Simulation summary

At the HSE level, O$_4$PtTe (P4$_2$/m) shows a maximum directional lattice thermal conductivity κ$_{lat}$ at T = 300 K (BTE with HSE06 force constants) of 6.80 W/m-K. According to HSE, kesterite Ag$_2$SnTe$_4$Zn has a maximum directional lattice thermal conductivity κ$_{lat}$ at T = 300 K (BTE with HSE06 force constants) of 1.94 W/m-K. According to HSE, TiGeO4 (Cmmm) has a maximum directional lattice thermal conductivity κ$_{lat}$ at T = 300 K (BTE with HSE06 force constants) of 26.87 W/m-K. According to HSE, BiCdO$_3$ (R3) (temperature: 300) has a maximum directional lattice thermal conductivity κ$_{lat}$ at T = 300 K (BTE with HSE06 force constants) of 2.58 W/m-K, an isotopically pure mean κ$_L$ at 300 K (HSE06, BTE) of 2.34 W/m-K, a four-phonon scattering rate normalized to the total rate for heat-carrying phonons at 300 K (BTE at the HSE06 level) of 9.0 %, a phonon mean free path at 50% cumulative lattice thermal conductivity at 300 K (BTE, HSE06) of 30.1 nm, a HSE06 lattice thermal conductivity in the a direction at 300 K from the phonon BTE of 2.58 W/m-K and a lattice thermal conductivity along the b axis at 300 K from the Boltzmann transport equation with HSE06 of 2.58 W/m-K. At the HSE level, AgGaTe$_3$Zn (C222$_1$) (temperature: 300) shows a maximum directional lattice thermal conductivity κ$_{lat}$ at T = 300 K (BTE with HSE06 force constants) of 3.32 W/m-K, an isotopically pure mean κ$_L$ at 300 K (HSE06, BTE) of 3.12 W/m-K, a four-phonon scattering rate normalized to the total rate for heat-carrying phonons at 300 K (BTE at the HSE06 level) of 18.9 %, a phonon mean free path at 50% cumulative lattice thermal conductivity at 300 K (BTE, HSE06) of 142.9 nm, a HSE06 lattice thermal conductivity in the a direction at 300 K from the phonon BTE of 3.21 W/m-K and a lattice thermal conductivity along the b axis at 300 K from the Boltzmann transport equation with HSE06 of 2.75 W/m-K. According to HSE, GeMgO$_6$Te (P$\bar{3}$1c) (temperature: 300) has a maximum directional lattice thermal conductivity κ$_{lat}$ at T = 300 K (BTE with HSE06 force constants) of 14.33 W/m-K, an isotopically pure mean κ$_L$ at 300 K (HSE06, BTE) of 11.82 W/m-K, a four-phonon scattering rate normalized to the total rate for heat-carrying phonons at 300 K (BTE at the HSE06 level) of 3.9 %, a phonon mean free path at 50% cumulative lattice thermal conductivity at 300 K (BTE, HSE06) of 40.7 nm, a HSE06 lattice thermal conductivity in the a direction at 300 K from the phonon BTE of 14.33 W/m-K and a lattice thermal conductivity along the b axis at 300 K from the Boltzmann transport equation with HSE06 of 14.33 W/m-K. At the HSE level, BeTe$_4$Zn$_3$ (I$\bar{4}$2m) (temperature: 300) shows a maximum directional lattice thermal conductivity κ$_{lat}$ at T = 300 K (BTE with HSE06 force constants) of 14.54 W/m-K, an isotopically pure mean κ$_L$ at 300 K (HSE06, BTE) of 14.74 W/m-K, a four-phonon scattering rate normalized to the total rate for heat-carrying phonons at 300 K (BTE at the HSE06 level) of 12.6 %, a phonon mean free path at 50% cumulative lattice thermal conductivity at 300 K (BTE, HSE06) of 292.7 nm, a HSE06 lattice thermal conductivity in the a direction at 300 K from the phonon BTE of 14.54 W/m-K and a lattice thermal conductivity along the b axis at 300 K from the Boltzmann transport equation with HSE06 of 14.54 W/m-K. At the HSE level, B$_3$O$_6$Sc (Ibam) (temperature: 300) shows a maximum directional lattice thermal conductivity κ$_{lat}$ at T = 300 K (BTE with HSE06 force constants) of 9.23 W/m-K, an isotopically pure mean κ$_L$ at 300 K (HSE06, BTE) of 6.50 W/m-K, a four-phonon scattering rate normalized to the total rate for heat-carrying phonons at 300 K (BTE at the HSE06 level) of 8.9 %, a phonon mean free path at 50% cumulative lattice thermal conductivity at 300 K (BTE, HSE06) of 9.7 nm, a HSE06 lattice thermal conductivity in the a direction at 300 K from the phonon BTE of 4.83 W/m-K and a lattice thermal conductivity along the b axis at 300 K from the Boltzmann transport equation with HSE06 of 4.96 W/m-K. According to HSE, wolframite-type manganese molybdate (temperature: 300) (remark: without scattering by spins) has a maximum directional lattice thermal conductivity κ$_{lat}$ at T = 300 K (BTE with HSE06 force constants) of 4.76 W/m-K, an isotopically pure mean κ$_L$ at 300 K (HSE06, BTE) of 3.11 W/m-K, a HSE06 lattice thermal conductivity in the a direction at 300 K from the phonon BTE of 3.03 W/m-K, a lattice thermal conductivity along the b axis at 300 K from the Boltzmann transport equation with HSE06 of 1.56 W/m-K and a lattice thermal conductivity along the c axis at 300 K (BTE, HSE06) of 4.71 W/m-K. According to HSE, NaCl-type strontium oxide has a maximum directional lattice thermal conductivity κ$_{lat}$ at T = 300 K (BTE with HSE06 force constants) of 11.68 W/m-K. At the HSE level, CdGe$_2$MgP$_4$ (I$\bar{4}$) shows a maximum directional lattice thermal conductivity κ$_{lat}$ at T = 300 K (BTE with HSE06 force constants) of 14.79 W/m-K. At the HSE level, ytterbium telluride (YbTe) (Fm$\bar{3}$m) shows a maximum directional lattice thermal conductivity κ$_{lat}$ at T = 300 K (BTE with HSE06 force constants) of 6.97 W/m-K. At the HSE level, CaCrO4 (I41/amd) (temperature: 300) shows a maximum directional lattice thermal conductivity κ$_{lat}$ at T = 300 K (BTE with HSE06 force constants) of 6.03 W/m-K, an isotopically pure mean κ$_L$ at 300 K (HSE06, BTE) of 4.71 W/m-K, a four-phonon scattering rate normalized to the total rate for heat-carrying phonons at 300 K (BTE at the HSE06 level) of 14.8 %, a phonon mean free path at 50% cumulative lattice thermal conductivity at 300 K (BTE, HSE06) of 15.2 nm, a HSE06 lattice thermal conductivity in the a direction at 300 K from the phonon BTE of 4.01 W/m-K and a lattice thermal conductivity along the b axis at 300 K from the Boltzmann transport equation with HSE06 of 4.01 W/m-K. At the HSE level, Ca4YO(BO3)3 (Cm) (temperature: 300) shows a maximum directional lattice thermal conductivity κ$_{lat}$ at T = 300 K (BTE with HSE06 force constants) of 2.23 W/m-K, an isotopically pure mean κ$_L$ at 300 K (HSE06, BTE) of 1.90 W/m-K, a four-phonon scattering rate normalized to the total rate for heat-carrying phonons at 300 K (BTE at the HSE06 level) of 29.0 %, a phonon mean free path at 50% cumulative lattice thermal conductivity at 300 K (BTE, HSE06) of 5.3 nm, a HSE06 lattice thermal conductivity in the a direction at 300 K from the phonon BTE of 1.69 W/m-K and a lattice thermal conductivity along the b axis at 300 K from the Boltzmann transport equation with HSE06 of 1.66 W/m-K. As measured, Ca4YO(BO3)3 (Cm) has a thermal conductivity of 3.01 W/(m K) (single crystal, along Z, 293 K, along dielectric axis Z). At the HSE level, InNOZn (Pca2$_1$) shows a maximum directional lattice thermal conductivity κ$_{lat}$ at T = 300 K (BTE with HSE06 force constants) of 29.89 W/m-K. According to HSE, Al$_4$BeCl$_2$Na$_8$O$_{24}$Si$_7$ (P$\bar{4}$) (temperature: 300) has a maximum directional lattice thermal conductivity κ$_{lat}$ at T = 300 K (BTE with HSE06 force constants) of 4.11 W/m-K, an isotopically pure mean κ$_L$ at 300 K (HSE06, BTE) of 4.04 W/m-K, a four-phonon scattering rate normalized to the total rate for heat-carrying phonons at 300 K (BTE at the HSE06 level) of 13.7 %, a phonon mean free path at 50% cumulative lattice thermal conductivity at 300 K (BTE, HSE06) of 81.8 nm, a HSE06 lattice thermal conductivity in the a direction at 300 K from the phonon BTE of 4.11 W/m-K and a lattice thermal conductivity along the b axis at 300 K from the Boltzmann transport equation with HSE06 of 4.11 W/m-K. According to HSE, KLaTe$_2$ (R$\bar{3}$m) has a maximum directional lattice thermal conductivity κ$_{lat}$ at T = 300 K (BTE with HSE06 force constants) of 2.86 W/m-K. According to HSE, ZnTa2O6 (P42/mnm) (temperature: 300) has a maximum directional lattice thermal conductivity κ$_{lat}$ at T = 300 K (BTE with HSE06 force constants) of 4.66 W/m-K, an isotopically pure mean κ$_L$ at 300 K (HSE06, BTE) of 4.39 W/m-K, a four-phonon scattering rate normalized to the total rate for heat-carrying phonons at 300 K (BTE at the HSE06 level) of 13.3 %, a phonon mean free path at 50% cumulative lattice thermal conductivity at 300 K (BTE, HSE06) of 11.2 nm, a HSE06 lattice thermal conductivity in the a direction at 300 K from the phonon BTE of 4.66 W/m-K and a lattice thermal conductivity along the b axis at 300 K from the Boltzmann transport equation with HSE06 of 4.66 W/m-K. According to HSE, AlInO$_2$ (R$\bar{3}$m) (temperature: 300) (remark: metallic, and in good metals electrons carry most of the heat; the lattice part leaves out scattering by electrons, so may be too high) has a maximum directional lattice thermal conductivity κ$_{lat}$ at T = 300 K (BTE with HSE06 force constants) of 40.92 W/m-K, an isotopically pure mean κ$_L$ at 300 K (HSE06, BTE) of 35.56 W/m-K, a four-phonon scattering rate normalized to the total rate for heat-carrying phonons at 300 K (BTE at the HSE06 level) of 10.6 %, a phonon mean free path at 50% cumulative lattice thermal conductivity at 300 K (BTE, HSE06) of 56.2 nm, a HSE06 lattice thermal conductivity in the a direction at 300 K from the phonon BTE of 40.92 W/m-K and a lattice thermal conductivity along the b axis at 300 K from the Boltzmann transport equation with HSE06 of 40.92 W/m-K. According to HSE, CuGaSSe (I2$_1$2$_1$2$_1$) has a maximum directional lattice thermal conductivity κ$_{lat}$ at T = 300 K (BTE with HSE06 force constants) of 6.81 W/m-K. At the HSE level, Mg3In2S6 (R3) shows a maximum directional lattice thermal conductivity κ$_{lat}$ at T = 300 K (BTE with HSE06 force constants) of 5.24 W/m-K. According to HSE, As$_2$CaNiO$_7$ (P$\bar{1}$) (temperature: 300) (remark: without scattering by spins) has a maximum directional lattice thermal conductivity κ$_{lat}$ at T = 300 K (BTE with HSE06 force constants) of 2.08 W/m-K, an isotopically pure mean κ$_L$ at 300 K (HSE06, BTE) of 1.76 W/m-K, a HSE06 lattice thermal conductivity in the a direction at 300 K from the phonon BTE of 1.93 W/m-K, a lattice thermal conductivity along the b axis at 300 K from the Boltzmann transport equation with HSE06 of 1.49 W/m-K and a lattice thermal conductivity along the c axis at 300 K (BTE, HSE06) of 1.79 W/m-K. According to HSE, hexagonal La2O3 (P-3m1) (temperature: 300) has a maximum directional lattice thermal conductivity κ$_{lat}$ at T = 300 K (BTE with HSE06 force constants) of 3.34 W/m-K, an isotopically pure mean κ$_L$ at 300 K (HSE06, BTE) of 3.26 W/m-K, a four-phonon scattering rate normalized to the total rate for heat-carrying phonons at 300 K (BTE at the HSE06 level) of 20.3 %, a phonon mean free path at 50% cumulative lattice thermal conductivity at 300 K (BTE, HSE06) of 7.8 nm, a HSE06 lattice thermal conductivity in the a direction at 300 K from the phonon BTE of 3.34 W/m-K and a lattice thermal conductivity along the b axis at 300 K from the Boltzmann transport equation with HSE06 of 3.34 W/m-K. At the HSE level, HfN$_2$Zn (P3m1) shows a maximum directional lattice thermal conductivity κ$_{lat}$ at T = 300 K (BTE with HSE06 force constants) of 10.59 W/m-K and a relative increase in HSE06 κ$_{ph}$ at T = 300 K with all elements monoisotopic of 1.43 %.